First-principles data

Calculations on GaRh (P2_13) with r²SCAN yield a real dielectric function ε_1(633 nm) of -3.9 and an imaginary part of the dielectric constant at a wavelength of 633 nm of 25.
With r²SCAN, we obtain for RhTa3W2 (P4/mmm) a real dielectric function ε_1(633 nm) of -3.6 and an imaginary part of the dielectric constant at a wavelength of 633 nm of 34.
Calculations on AgPd6W (P4/mmm) with r²SCAN yield a real dielectric function ε_1(633 nm) of -5.9 and an imaginary part of the dielectric constant at a wavelength of 633 nm of 42.
With r²SCAN, we obtain for BiPd6Pt2 (C2/m) a real dielectric function ε_1(633 nm) of -12 and an imaginary part of the dielectric constant at a wavelength of 633 nm of 22.
With r²SCAN, we obtain for Al2BaGe2 (I4/mmm) a real dielectric function ε_1(633 nm) of 20 and an imaginary part of the dielectric constant at a wavelength of 633 nm of 7.2.
With r²SCAN, we obtain for GaMg3Sn2 (Cmmm) a real dielectric function ε_1(633 nm) of -20 and an imaginary part of the dielectric constant at a wavelength of 633 nm of 32.
With r²SCAN, we obtain for F4KSr (I4_1/amd) a real dielectric function ε_1(633 nm) of 0.63 and an imaginary part of the dielectric constant at a wavelength of 633 nm of 0.19.
Calculations on PdPtRhTa (I-4m2) with r²SCAN yield a real dielectric function ε_1(633 nm) of 11 and an imaginary part of the dielectric constant at a wavelength of 633 nm of 21.
Calculations on Ge3InSr2Zn4 (P-4m2) with r²SCAN yield a real dielectric function ε_1(633 nm) of 6.2 and an imaginary part of the dielectric constant at a wavelength of 633 nm of 20.
Calculations on BiMg2Sn2 (P2_1/m) with r²SCAN+rVV10 yield a real dielectric function ε_1(633 nm) of -22 and an imaginary part of the dielectric constant at a wavelength of 633 nm of 8.7.
With r²SCAN, we obtain for BaIr2Mg2 (I4/mmm) a real dielectric function ε_1(633 nm) of 8.7 and an imaginary part of the dielectric constant at a wavelength of 633 nm of 24.
Calculations on Sc2Co3Sn (P63/mmc) with r²SCAN yield a real dielectric function ε_1(633 nm) of -2.8 and an imaginary part of the dielectric constant at a wavelength of 633 nm of 23.
Calculations on Rh4SbSi3 (Pm) with r²SCAN yield a real dielectric function ε_1(633 nm) of 17 and an imaginary part of the dielectric constant at a wavelength of 633 nm of 18.
With r²SCAN, we obtain for GaRu4Sc3 (P4/mmm) a real dielectric function ε_1(633 nm) of 1.6 and an imaginary part of the dielectric constant at a wavelength of 633 nm of 9.1.
Calculations on K2CoBr2Cl4 (C2/m) with r²SCAN+U+rVV10 yield a real dielectric function ε_1(633 nm) of 2.0 and an imaginary part of the dielectric constant at a wavelength of 633 nm of 0.97.
With r²SCAN, we obtain for NiSn7Y3 (Amm2) a real dielectric function ε_1(633 nm) of -5.8 and an imaginary part of the dielectric constant at a wavelength of 633 nm of 24.
With r²SCAN, we obtain for Ge2Mg5Sr (Immm) a real dielectric function ε_1(633 nm) of 8.1 and an imaginary part of the dielectric constant at a wavelength of 633 nm of 24.
With r²SCAN, we obtain for AgMgScY (P4mm) a real dielectric function ε_1(633 nm) of -3.7 and an imaginary part of the dielectric constant at a wavelength of 633 nm of 14.
With r²SCAN, we obtain for B4Cr3V3 (Amm2) a real dielectric function ε_1(633 nm) of 3.9 and an imaginary part of the dielectric constant at a wavelength of 633 nm of 27.
Calculations on Ta6W (C2/m) with r²SCAN yield a real dielectric function ε_1(633 nm) of -1.2 and an imaginary part of the dielectric constant at a wavelength of 633 nm of 11.
Calculations on NiTiZr2 (P4mm) with r²SCAN yield a real dielectric function ε_1(633 nm) of -10 and an imaginary part of the dielectric constant at a wavelength of 633 nm of 24.
With r²SCAN, we obtain for Ca2CuO6Ta (P2_1/m) a real dielectric function ε_1(633 nm) of 2.6 and an imaginary part of the dielectric constant at a wavelength of 633 nm of 5.1.
With r²SCAN, we obtain for In3Lu5O (I4/mcm) a real dielectric function ε_1(633 nm) of -5.2 and an imaginary part of the dielectric constant at a wavelength of 633 nm of 18.
Calculations on ordered Zr0.5Ti0.5Te2 (P2/m) with r²SCAN+rVV10 yield a real dielectric function ε_1(633 nm) of 2.0 and an imaginary part of the dielectric constant at a wavelength of 633 nm of 7.2.